First-principles data

Compound & Space group & Case & Functional & Remark & Surface energy [J/m2] \\
\hline
W4Mo5 & I4/mmm, tetragonal & (110) surface plane, thickness t = 20.0 Å & SOGGA & doubtful: it includes the strain energy of another functional's geometry & 3.5 \\
BaIr2GaSn & P4/nmm, tetragonal & (100) surface plane, thickness t = 6.6 Å & WC & doubtful: it includes the strain energy of another functional's geometry & 1.1 \\
Ba2H3I & P-3m1, trigonal & (11-20) surface plane, thickness t = 6.7 Å & PET-OMAD-S (machine-learned potential) & - & 0.4 \\
Zn4S3Te & R3m & (11-20) surface, 9.8 Å film & Stillinger-Weber (force field) & - & 0.9 \\
Ca3Mg2In2 & Immm, orthorhombic & (001) surface plane, thickness t = 10.5 Å & HSE12s & doubtful: it includes the strain energy of another functional's geometry & 0.6 \\
Ta4Rh5In & P4/mmm, tetragonal & (110) surface plane, thickness t = 8.1 Å & r²SCAN+rVV10+SOC & doubtful: it includes the strain energy of another functional's geometry & 2.8 \\
Ta2Co2AlSb & I-42d, tetragonal & (110) surface plane, thickness t = 8.2 Å & HSEsol+SOC & doubtful: it includes the strain energy of another functional's geometry & 2.7 \\
K2OsBr6 & C2/m & (110) surface, 17.6 Å film & HSE06 & - & 0.0 \\
Sr2CN2F2 & P-3m1, trigonal & (10-11) surface plane, thickness t = 9.6 Å & HSE06 & - & 0.4 \\
scheelite-type LiBiF4 & - & (101) surface plane, thickness t = 9.6 Å & SCAN+rVV10 & doubtful: it includes the strain energy of another functional's geometry & 0.7 \\
Pt4Zn3Ga & I4/mmm, tetragonal & (100) surface plane, thickness t = 4.0 Å & PET-OMat-S (machine-learned potential) & - & 1.4 \\
Fe7Si & I4/mmm, tetragonal & (100) surface plane, thickness t = 5.9 Å & PBEsol & - & 2.7 \\
Ni2AuZn & Pmmn, orthorhombic & (100) surface plane, thickness t = 10.6 Å & GAM & doubtful: it includes the strain energy of another functional's geometry & 1.2 \\
Sb3Te2 & R-3m, rhombohedral & (11-20) surface plane, thickness t = 10.5 Å & PBEsol & - & 0.5 \\
W4Mo3 & R3m, rhombohedral & (11-20) surface plane, thickness t = 8.9 Å & r²SCAN & - & 3.3 \\
AuCoS2 & P2/c & (010) surface, 6.6 Å film & r²SCAN & - & 0.7 \\